Simulation summary

According to r2SCAN+D3(BJ), C₁₂Cl₈N₄O₂ (C2/m) has a ρ of 2.084 g/cm³, a ⟨dNN⟩ of 1.436 Å, a lattice constant a of 9.286 Å, a b-axis length of 6.741 Å, a unit cell dimension c of 13.13 Å and a conventional unit cell angle β of 91.02 deg.